HSE run on tetragonal Al2O6PbSn (space group P4/mmm, tetragonal) (remark: doubtful: the average over energy may be far from the value at the Fermi level itself, and can even change the other way) finished: density of states within about 0.2 eV of the Fermi level = 0.054 states/eV per atom